With PBEsol, we obtain for Br substituting for Se in tetragonal HfGeSe (space group P4/nmm, tetragonal) (1 out of 16) (remark: doubtful) a substitution energy of 0.97 eV.

Calculations on cubic zirconium zinc nitride Zr$_3$Zn$_3$N (space group Fd$\bar{3}$m, cubic) with optB88-vdW yield a N(E) within ~0.4 eV of E$_F$ of 0.670 states/eV per atom.

With optB88-vdW, we obtain for a (010) film of Ba5ZnIn2 (about 7 Å thick (on the ordered crystal's own axes)) a N(E) within ~0.2 eV of E$_F$ of 0.817 states/eV per atom.

With MACE-MPA-0 (machine-learned potential), we obtain for monoclinic cesium potassium silver antimonide Cs$_3$KAg$_2$Sb$_2$ (space group Pm, monoclinic) a formation energy from the elements of -0.39 eV atom⁻¹.

Calculations on tetragonal yttrium scandium rhodium telluride YScRh$_2$Te$_2$ (space group P$\bar{4}$m2, tetragonal) with mBEEF yield a formation energy referenced to the F$\bar{4}$3m phases of ScRhTe and YRhTe of 11.97 meV atom⁻¹.

Calculations on trigonal silver aluminum selenide AgAlSe$_2$ (11$\bar{2}$0) (space group P3m1, trigonal) (7.4 Å slab) with HSEsol yield a theoretical direct gap E$_g$,dir of 3.034 eV. When bulk AgAlSe2 (chalcopyrite, I-42d) is measured, the band gap is 2.55 eV.

With HSE06+D3(BJ), we obtain for C substituting for N (site 1 of 2) in orthorhombic CoN$_2$O$_2$I (space group Pnma, orthorhombic) (1 out of 16) (remark: doubtful: the cells may be in different spin or electronic states, so their differences needn't come from the stated change) a theoretical largest energy gap near the Fermi level of 2.732 eV, a theoretical energy gap between occupied and unoccupied states of 2.732 eV and a largest atomic spin magnetic moment of 1.708 μB.

With HSE06, we obtain for Sc4SbAs3O12 (space group R3m) a D$_{calc}$ of 4.075 g/cm^3, a mean nearest-neighbour distance of 1.878 Å, an a-axis lattice constant of 11.53 Å, a lattice constant c of 7.632 Å, a mean nearest-neighbour (NN) distance of arsenic for a coordination number of 3 of 1.800 Å and a mean nearest-neighbour (NN) distance of antimony for a coordination number of 3 of 1.989 Å.

With HSE06, we obtain for B substituting for N in rhombohedral Hf$_4$MoC$_3$N$_2$ (space group R$\bar{3}$m, rhombohedral) (1 out of 6) a N(E) within ~0.4 eV of E$_F$ of 0.196 states/eV per atom.

Calculations on a nanosheet of trigonal hafnium tin platinum sulfide HfSnPtS$_6$ (space group P312, trigonal) (4 monolayers) with LDA (remark: doubtful: the cell may not be fully relaxed) yield an ionization energy of 6.58 eV.

With LDA, we obtain for tetragonal cesium nickel hydride Cs$_2$NiH$_4$ (100) (space group I4/mmm, tetragonal) (12.2 Å slab) a γ$_{surf}$ of 0.27 J m⁻².

Calculations on Ti substituting for Sc in tetragonal Sc$_2$CoAl$_8$ intermetallic (space group P4/mmm, tetragonal) (1 out of 8) with HSE06 yield a N(E) within ~0.4 eV of E$_F$ of 0.260 states/eV per atom.

With PBEsol, we obtain for a (010) surface slab of Ta$_5$Ru intermetallic (parent-cubic {110} orientation, with a thickness of about 14 Å) a N(E) within ~0.2 eV of E$_F$ of 0.879 states/eV per atom.

With HSE06, we obtain for a neutral B interstitial in cubic manganese rhodium boride Mn$_2$Rh$_6$B (space group Fm$\bar{3}$m, cubic) (36-atom supercell, referenced to the pure elements) (remark: doubtful: it includes the strain energy of another functional's geometry) an E$_{form}$ of -0.60 eV.

With r2SCAN, we obtain for orthorhombic barium indium germanide Ba$_3$In$_2$Ge$_2$ (space group Immm, orthorhombic) a formation energy from the elements of -0.66 eV atom⁻¹.

With PBEsol, we obtain for a (110) slab of monoclinic BaIn$_3$Bi$_2$ intermetallic (space group C2/m, monoclinic) (5.3 Å slab) a N(E) within ~0.2 eV of E$_F$ of 0.367 states/eV per atom.

Calculations on orthorhombic iridium gallium germanide IrGaGe$_2$ (110) (space group Cmcm, orthorhombic) (10.7 Å slab) with HSEsol yield a N(E) within ~0.2 eV of E$_F$ of 0.187 states/eV per atom.

Calculations on the (110) surface of LaTa2Fe3 (space group P4/mmm) (4.3 Å film) with optPBE-vdW yield a N(E) within ~0.2 eV of E$_F$ of 1.183 states/eV per atom, a spin polarization near the Fermi level of -26.08 % and a largest atomic spin magnetic moment of 1.641 μB.

With r2SCAN, we obtain for a (110) surface slab of MgIr$_4$ intermetallic (thickness ≈ 13 Å, indexed as {210} in the underlying cubic cell, Cu substituted for the outermost Ir) a work function of 4.92 eV.

Calculations on a neutral Co-on-Sc antisite in Sc2CoAl3 (space group P63/mmc) (36-atom cell) with HSE12s (remark: doubtful) yield a M$_{tot}$ per cell of 7.613 μB.

With r2SCAN+D3(BJ), we obtain for a neutral In interstitial in tetragonal Ca$_2$InBi$_5$ intermetallic (space group I4/mmm, tetragonal) (calculated in a cell of 32 atoms) a N(E) within ~0.4 eV of E$_F$ of 0.451 states/eV per atom.

Calculations on a (100) surface slab of Sc$_6$CN$_2$ (film thickness ~14 Å, plane indexed on the ordered lattice) with PBEsol yield a N(E) within ~0.2 eV of E$_F$ of 0.716 states/eV per atom.

With r2SCAN, we obtain for LiCuAg2ZrSe4 (space group P-42m) a mean atomic volume of 24.6 A^3/atom.

With r2SCAN-L, we obtain for Ga substituting for Al in tetragonal CrPt$_2$Al intermetallic (space group P4/mmm, tetragonal) (25% Ga-doped) a N(E) within ~0.4 eV of E$_F$ of 0.527 states/eV per atom, a spin polarization near the Fermi level of 36.36 %, a M$_{tot}$ per cell of 14.98 μB and a largest atomic spin magnetic moment of 3.340 μB.